We ran r2SCAN meta-GGA on Nb4CoS8 in P63/mmc and found that its density of states within about 0.4 eV of the Fermi level is 0.398 states/eV per atom.

We ran LDA (VWN) on HfNb₂Mo₃N₆ in P3m1 and found that its density of states within about 0.4 eV of the Fermi level is 0.467 states/eV per atom.

When ZrTiN₂ in P3m1 is calculated with DFT (PBE), the density of states within about 0.4 eV of the Fermi level is 0.394 states/eV per atom.

We ran DFT (PBE) on Rh₅PtB₆ in R32 and found that its density of states within about 0.4 eV of the Fermi level is 0.238 states/eV per atom.

We ran DFT (PBEsol) on Mn₃PtNi₈ in C2/m and found that its density of states within about 0.4 eV of the Fermi level is 0.987 states/eV per atom, its spin polarisation near the Fermi level is 12.74 % and its largest spin moment on one atom is 3.054 μB.

We ran DFT (PBE) on Sn4SSe7 in Pm (on the lattice of W4SSe7) and found that its density of states within about 0.4 eV of the Fermi level is 0.474 states/eV per atom.

We ran DFT (PBE) on CuFePCl in Pmm2 and found that its density of states within about 0.4 eV of the Fermi level is 0.388 states/eV per atom and its largest spin moment on one atom is 2.700 μB.

When Sn₂Si₄CGe₅ in P3m1 is calculated with revPBE, the density of states within about 0.4 eV of the Fermi level is 0.135 states/eV per atom.

We ran DFT-LDA on TiSn₃Se₈ in C2/m (-1% biaxial strain in the (100) plane) (remark: doubtful) and found that its density of states within about 0.4 eV of the Fermi level is 0.246 states/eV per atom.

When MoMnCdAl9 in P-6m2 is calculated with DFT (PBEsol), the density of states within about 0.4 eV of the Fermi level is 0.500 states/eV per atom, the spin polarisation near the Fermi level is -13.28 % and the largest spin moment on one atom is 1.249 μB.

We ran DFT (PBE) on OsFe₃B₈ in Amm2 and found that its density of states within about 0.4 eV of the Fermi level is 0.338 states/eV per atom.

When Hf₃V₂S₁₀ in P3̄m1 (on the lattice of Hf3V2Se10) is calculated with PBE+D3(BJ), the density of states within about 0.4 eV of the Fermi level is 0.399 states/eV per atom, the spin polarisation near the Fermi level is 83.28 % and the largest spin moment on one atom is 1.171 μB.

We ran r2SCAN meta-GGA on EuOs₄Sb₁₂ in Im3̄ (+3% uniaxial strain along [111]) (remark: doubtful) and found that its density of states within about 0.4 eV of the Fermi level is 0.527 states/eV per atom and its spin polarisation near the Fermi level is 31.12 %.

We ran DFT (PBE) on TaSiC2 in Pm (+2% biaxial strain in the (001) plane) and found that its density of states within about 0.4 eV of the Fermi level is 0.278 states/eV per atom.

We ran LAK on Si₆C₄SnGe in P1 and found that its density of states within about 0.4 eV of the Fermi level is 0.187 states/eV per atom.

We ran PW91 on TaNbCN in P6̄ (+1.5% biaxial strain in the (11-20) plane) and found that its density of states within about 0.4 eV of the Fermi level is 0.362 states/eV per atom, its energy relative to the unstrained cell is 8.226 meV/atom and its mean in-plane stress, positive in tension is 7.225 GPa.